crystal & symmetry & case & functional & remark & ⁴⁷Ti isotropic hyperfine coupling constant [MHz] & dipolar hyperfine constant T for ⁴⁷Ti (A∥ = a$_{iso}$ + 2T) [MHz] \\
\hline
anatase TiO$_{2}$ & I4$_{1}$/amd & Cu atom occupying a Ti lattice site ($\mathrm{Cu_{Ti}}$), charge -2, spin 1/2, about C2v symmetry, nucleus: Ti with 6 O at 1.83 to 2.02 Å, 2.99 Å from the atom with the most spin, mean of 4 alike & r2SCAN on HSE06 geometries & hardly checked against measurements for such a metal; in a test radical the isotropic part was over 25% off the all-electron value & 0.65 & -0.14 \\